Simulation summary

Crystal & Case & Method & Remark & Result \\
\hline
gaseous BH2Et & name: ethylborane & binary-encounter-Bethe (BEB) theory on G0W0 levels//ωB97X-D3(BJ) & not checked against measurements & total electron-impact ionization cross section at 12 eV 0.0334 Å²; total electron-impact ionization cross section at 15 eV 0.871 Å²; total electron-impact ionization cross section at 20 eV 2.98 Å²; total electron-impact ionization cross section at 30 eV 6.05 Å²; total electron-impact ionization cross section at 50 eV 8.40 Å²; total electron-impact ionization cross section at 70 eV 8.81 Å² \\
CH$_{3}$OH* → CH$_{2}$OH* + H* on Cp-precovered Ir(111) (1.9 Cp/nm²) & cell cross-section 1.61 nm^2 & r²SCAN+rVV10//rev-vdW-DF2 & the same calculation in rev-vdW-DF2 missed its lab check on clean surfaces' barriers; the layer has a lower arrangement that the search missed & activation barrier from the adsorbed reactant 0.66 eV; reverse activation barrier from the separately adsorbed products 1.09 eV \\